Computed values

At the r²SCAN level, Fe substituting for Al at the (110) antiphase boundary in IrAl intermetallic (#221) (shift vector 1/2[1-11], laterally offset from the ideal fault structure) shows a magnetic moment of Fe at the site nearest the fault plane of 3.31 Bohr magnetons and a magnetic moment of the iron atom at a site remote from the fault plane of 3.27 Bohr magnetons.

At the r²SCAN level, Fe replacing Ga at the I2 fault, (0001) plane, in gallium nitride GaN (#186) (defect charge of 0) shows a magnetic moment of Fe at the site nearest the fault plane of 3.89 Bohr magnetons and a magnetic moment of the iron atom at a site remote from the fault plane of 3.91 Bohr magnetons.